## ceria (CeO₂), interstitial F (Fᵢ)
HSE results
distance from the F atom to its nearest neighbour, O (charge -1): 2.46 Å